Relaxed structures from a DFT study of HfCp2Cl2 adsorbed on Si-terminated HfSi(210) (axes b < c < a)

They can include metastable forms and reference structures, such as a clean host or a free molecule. Learned potentials proposed many of the starting structures, and made any amorphous part.

A slab (C10Cl2H10Hf49Si48), relaxed in rev-vdW-DF2 with the first 40 atoms held:
119
Lattice="14.6273 0 0 -0.3528 14.6231 0 0 0 25" pbc="T T F"
Si 0.354 1.42 6
Si 6.852 2.216 6
Si 11.236 5.076 6
Si 3.107 5.872 6
Si 7.491 8.732 6
Si 13.99 9.527 6
Si 3.746 12.387 6
Si 10.244 13.183 6
Hf 12.425 0.544 6.156
Hf 2.293 3.295 6.156
Hf 8.68 4.2 6.156
Hf 13.176 6.951 6.156
Hf 4.935 7.856 6.156
Hf 9.431 10.607 6.156
Hf 1.19 11.512 6.156
Hf 5.686 14.262 6.156
Hf 9.094 0.878 6.669
Hf 13.59 3.629 6.669
Hf 5.349 4.534 6.669
Hf 9.845 7.285 6.669
Hf 1.604 8.19 6.669
Hf 6.1 10.94 6.669
Hf 12.486 11.846 6.669
Hf 2.355 14.596 6.669
Si 4.535 1.957 6.825
Si 11.034 2.753 6.825
Si 0.79 5.613 6.825
Si 7.289 6.409 6.825
Si 11.673 9.269 6.825
Si 3.543 10.065 6.825
Si 7.928 12.925 6.825
Si -0.201 13.721 6.825
Si 4.901 0.217 8.543
Si 9.285 3.077 8.543
Si 1.156 3.873 8.543
Si 5.54 6.732 8.543
Si 12.038 7.528 8.543
Si 1.795 10.388 8.543
Si 8.293 11.184 8.543
Si 12.677 14.044 8.543
Hf 0.348 1.291 8.762
Hf 6.72 2.207 8.764
Hf 11.233 4.943 8.752
Hf 2.974 5.867 8.757
Hf 7.491 8.594 8.764
Hf 13.852 9.526 8.759
Hf 3.742 12.253 8.758
Hf 10.108 13.179 8.751
Hf 3.388 2.556 9.245
Hf 7.918 5.277 9.243
Hf 14.271 6.214 9.236
Hf 4.169 8.934 9.246
Hf 10.529 9.866 9.246
Hf 0.419 12.592 9.248
Hf 6.782 13.517 9.238
Hf 11.647 1.629 9.279
Si 1.567 8.11 9.348
Si 2.269 14.557 9.348
Si 9.052 0.785 9.386
Si 13.501 3.597 9.387
Si 5.311 4.452 9.35
Si 9.767 7.245 9.355
Si 6.017 10.897 9.35
Si 12.445 11.764 9.35
Hf 4.809 0.224 11.183
Hf 9.279 2.988 11.182
Hf 1.081 3.888 11.183
Hf 5.551 6.647 11.185
Hf 11.959 7.543 11.186
Hf 1.807 10.306 11.186
Hf 8.2 11.191 11.181
Hf 12.704 13.952 11.171
Si 13.856 1.928 11.325
Si 10.093 5.575 11.334
Si 10.776 12.043 11.323
Si 7.382 1.073 11.356
Si 3.645 4.738 11.364
Si -0.1 8.403 11.354
Si 6.346 9.235 11.374
Si 2.596 12.894 11.363
Hf 1.501 0.601 11.618
Hf 6.006 3.334 11.615
Hf 2.267 6.997 11.618
Hf 8.634 7.91 11.624
Hf 13.141 10.652 11.62
Hf 4.876 11.559 11.617
Hf 12.384 4.263 11.771
Hf 9.393 14.28 11.771
Si 7.767 5.3 12.045
Si 14.324 6.097 12.034
Si 6.766 13.369 12.034
Si 11.531 1.629 12.06
Si 3.415 2.414 12.064
Si 4.022 8.955 12.063
Si 10.553 9.723 12.06
Si 0.276 12.612 12.067
H 8.128 2.321 14.006
H 14.244 1.601 14.199
Cl 12.365 4.124 14.299
Cl 9.61 14.129 14.285
H 12.599 13.862 14.373
H 9.577 4.536 14.471
C 8.725 2.524 14.897
C 13.635 1.261 15.036
Hf 11.171 1.811 14.954
C 12.949 0.031 15.122
C 9.479 3.69 15.147
C 8.862 1.661 16.023
H 8.388 0.693 16.143
C 13.348 2.009 16.213
C 12.218 0.017 16.343
H 13.728 2.998 16.446
C 10.121 3.54 16.408
H 11.229 13.832 16.696
H 10.778 4.268 16.879
C 12.493 1.23 17.026
C 9.701 2.299 16.961
H 9.959 1.91 17.941
H 12.129 1.51 18.009

A slab (C10Cl2H10Hf49Si48), relaxed in rev-vdW-DF2 with the first 40 atoms held:
119
Lattice="14.6273 0 0 -0.3528 14.6231 0 0 0 25" pbc="T T F"
Si 0.354 1.42 6
Si 6.852 2.216 6
Si 11.236 5.076 6
Si 3.107 5.872 6
Si 7.491 8.732 6
Si 13.99 9.527 6
Si 3.746 12.387 6
Si 10.244 13.183 6
Hf 12.425 0.544 6.156
Hf 2.293 3.295 6.156
Hf 8.68 4.2 6.156
Hf 13.176 6.951 6.156
Hf 4.935 7.856 6.156
Hf 9.431 10.607 6.156
Hf 1.19 11.512 6.156
Hf 5.686 14.262 6.156
Hf 9.094 0.878 6.669
Hf 13.59 3.629 6.669
Hf 5.349 4.534 6.669
Hf 9.845 7.285 6.669
Hf 1.604 8.19 6.669
Hf 6.1 10.94 6.669
Hf 12.486 11.846 6.669
Hf 2.355 14.596 6.669
Si 4.535 1.957 6.825
Si 11.034 2.753 6.825
Si 0.79 5.613 6.825
Si 7.289 6.409 6.825
Si 11.673 9.269 6.825
Si 3.543 10.065 6.825
Si 7.928 12.925 6.825
Si -0.201 13.721 6.825
Si 4.901 0.217 8.543
Si 9.285 3.077 8.543
Si 1.156 3.873 8.543
Si 5.54 6.732 8.543
Si 12.038 7.528 8.543
Si 1.795 10.388 8.543
Si 8.293 11.184 8.543
Si 12.677 14.044 8.543
Hf 0.349 1.286 8.752
Hf 6.722 2.209 8.771
Hf 11.235 4.944 8.755
Hf 2.978 5.86 8.768
Hf 7.487 8.599 8.758
Hf 13.851 9.526 8.763
Hf 3.737 12.253 8.757
Hf 10.105 13.182 8.76
Hf 11.657 1.621 9.235
Hf 3.393 2.555 9.239
Hf 7.915 5.278 9.243
Hf 14.272 6.213 9.244
Hf 4.166 8.933 9.245
Hf 10.528 9.874 9.246
Hf 0.418 12.591 9.248
Hf 6.782 13.522 9.232
Si 13.508 3.591 9.343
Si 9.762 7.251 9.346
Si 6.012 10.899 9.346
Si 2.266 14.555 9.346
Si 9.058 0.795 9.396
Si 5.318 4.446 9.398
Si 1.566 8.107 9.353
Si 12.442 11.771 9.357
Hf 4.795 0.217 11.171
Hf 9.29 2.998 11.192
Hf 1.075 3.887 11.18
Hf 5.548 6.651 11.189
Hf 11.95 7.546 11.186
Hf 1.797 10.3 11.188
Hf 8.194 11.197 11.181
Hf 12.681 13.971 11.189
Si 7.364 1.067 11.333
Si 13.842 1.938 11.342
Si 10.091 5.59 11.345
Si 3.651 4.733 11.38
Si -0.109 8.397 11.373
Si 6.339 9.239 11.366
Si 10.758 12.071 11.365
Si 2.586 12.89 11.366
Hf 1.485 0.595 11.614
Hf 12.382 4.269 11.606
Hf 2.26 6.99 11.624
Hf 8.632 7.923 11.615
Hf 13.132 10.655 11.627
Hf 4.863 11.556 11.609
Hf 6.031 3.316 11.776
Hf 9.377 14.331 11.777
Si 11.544 1.677 12.019
Si 3.379 2.405 12.029
Si 7.782 5.339 12.033
Si 6.75 13.365 12.002
Si 14.299 6.071 12.062
Si 4.017 8.951 12.062
Si 10.545 9.735 12.06
Si 0.264 12.615 12.063
H 9.898 3.745 13.913
Cl 6.083 2.97 14.338
Cl 9.244 14.373 14.359
H 5.08 0.243 14.837
C 9.624 3.393 14.909
H 6.736 13.097 14.935
Hf 7.965 1.52 15.301
H 11.145 1.809 15.303
H 7.904 4.716 15.43
C 5.84 0.184 15.614
C 10.302 2.396 15.657
C 8.591 3.928 15.723
C 6.541 13.876 15.669
C 5.974 1.07 16.726
C 7.345 14.179 16.806
C 9.658 2.272 16.911
H 5.316 1.903 16.959
C 8.593 3.229 16.952
H 8.241 13.646 17.112
C 7.104 0.657 17.474
H 9.945 1.593 17.71
H 7.927 3.416 17.79
H 7.457 1.107 18.397

A slab (C10Cl2H10Hf49Si48), relaxed in rev-vdW-DF2 with the first 40 atoms held:
119
Lattice="14.6273 0 0 -0.3528 14.6231 0 0 0 25" pbc="T T F"
Si 0.354 1.42 6
Si 6.852 2.216 6
Si 11.236 5.076 6
Si 3.107 5.872 6
Si 7.491 8.732 6
Si 13.99 9.527 6
Si 3.746 12.387 6
Si 10.244 13.183 6
Hf 12.425 0.544 6.156
Hf 2.293 3.295 6.156
Hf 8.68 4.2 6.156
Hf 13.176 6.951 6.156
Hf 4.935 7.856 6.156
Hf 9.431 10.607 6.156
Hf 1.19 11.512 6.156
Hf 5.686 14.262 6.156
Hf 9.094 0.878 6.669
Hf 13.59 3.629 6.669
Hf 5.349 4.534 6.669
Hf 9.845 7.285 6.669
Hf 1.604 8.19 6.669
Hf 6.1 10.94 6.669
Hf 12.486 11.846 6.669
Hf 2.355 14.596 6.669
Si 4.535 1.957 6.825
Si 11.034 2.753 6.825
Si 0.79 5.613 6.825
Si 7.289 6.409 6.825
Si 11.673 9.269 6.825
Si 3.543 10.065 6.825
Si 7.928 12.925 6.825
Si -0.201 13.721 6.825
Si 4.901 0.217 8.543
Si 9.285 3.077 8.543
Si 1.156 3.873 8.543
Si 5.54 6.732 8.543
Si 12.038 7.528 8.543
Si 1.795 10.388 8.543
Si 8.293 11.184 8.543
Si 12.677 14.044 8.543
Hf 0.353 1.288 8.755
Hf 6.723 2.204 8.769
Hf 11.232 4.944 8.758
Hf 2.969 5.87 8.763
Hf 7.482 8.598 8.757
Hf 13.85 9.527 8.76
Hf 3.742 12.254 8.752
Hf 10.114 13.177 8.771
Hf 11.66 1.623 9.242
Hf 3.39 2.558 9.244
Hf 7.911 5.277 9.245
Hf 14.273 6.218 9.246
Hf 4.163 8.935 9.248
Hf 10.527 9.867 9.232
Hf 0.422 12.589 9.235
Hf 6.785 13.523 9.239
Si 13.507 3.596 9.346
Si 9.757 7.244 9.347
Si 6.011 10.899 9.346
Si 2.273 14.559 9.343
Si 9.063 0.79 9.398
Si 5.311 4.451 9.353
Si 1.56 8.116 9.358
Si 12.45 11.763 9.396
Hf 4.82 0.231 11.18
Hf 9.293 2.995 11.189
Hf 1.068 3.891 11.185
Hf 5.542 6.645 11.188
Hf 11.939 7.542 11.181
Hf 1.799 10.316 11.189
Hf 8.187 11.185 11.171
Hf 12.682 13.966 11.191
Si 13.835 1.935 11.343
Si 10.756 12.035 11.334
Si 2.607 12.906 11.343
Si 7.396 1.078 11.38
Si 3.636 4.742 11.373
Si 10.084 5.583 11.366
Si -0.124 8.415 11.364
Si 6.33 9.234 11.365
Hf 1.499 0.613 11.606
Hf 6.005 3.334 11.625
Hf 12.377 4.268 11.615
Hf 2.25 6.999 11.627
Hf 8.608 7.901 11.609
Hf 4.877 11.563 11.614
Hf 13.122 10.675 11.777
Hf 9.423 14.285 11.776
Si 11.527 1.685 12.03
Si 10.494 9.709 12.002
Si 0.308 12.644 12.019
Si 6.772 13.373 12.031
Si 3.416 2.415 12.062
Si 7.762 5.296 12.062
Si 14.29 6.08 12.06
Si 4.009 8.959 12.063
H 13.593 0.138 13.895
Cl 9.483 13.949 14.341
Cl 12.983 10.716 14.36
H 10.456 9.462 14.944
H 8.463 11.251 14.875
C 13 14.39 14.892
H -0.086 12.811 15.211
Hf 11.365 12.499 15.303
H 11.639 1.069 15.489
C 9.233 11.183 15.642
C 13.706 13.386 15.602
C 12.339 0.279 15.746
C 10.278 10.242 15.681
C 11.099 10.535 16.81
C 9.391 12.067 16.752
C 13.101 13.235 16.873
H 8.745 12.906 16.995
C 12.034 14.185 16.963
H 11.993 9.992 17.104
C 10.525 11.64 17.487
H 13.413 12.543 17.651
H 11.395 14.357 17.825
H 10.894 12.083 18.407
